Calculated properties

HSE06 ΔSCF on r2SCAN geometries run on amorphous In-Ga-Zn oxide (In:Ga:Zn = 1:1:2), Ga atom (neighbours O at 1.83, 1.84 and 1.85 Å; H at 1.62 Å; nearest metal Ga at 3.08 Å; 1.62 Å from the defect) at an O vacancy holding one H (charge -1; as H on metal; the missing O was bonded to 2 Ga and 1 Zn; nearest metals In at 1.8 Å, Zn at 2.1 Å, Ga at 2.7 Å, In at 3.0 Å and Ga at 3.1 Å) (remark: not checked against measurements; a learned potential made the glass; it may ionize in a larger cell; metals trap two of the electrons, and in HSE06 such forms are almost never as stable as charge +1; without the cell's charged background, about 0.2 eV higher per unit of positive charge) finished: ΔBE(Ga 2p) relative to the Ga mean in the defect-free film = -0.18 eV
HSE06 on r2SCAN geometries run on amorphous indium gallium zinc oxide with an atomic ratio of In:Ga:Zn = 1:3:2, O atom (bonded to 2 In and 2 Ga; 2.42 Å from the defect) at an O vacancy holding two H (charge 0; as two H on metals; the missing O was bonded to 1 In, 1 Ga and 2 Zn; nearest metals Zn at 1.7 Å, Ga at 1.9 Å, Zn at 2.3 Å, In at 2.4 Å and Zn at 3.5 Å) (remark: such values missed their lab check; a learned potential made the glass) finished: C_Q(¹⁷O) = -1.65 MHz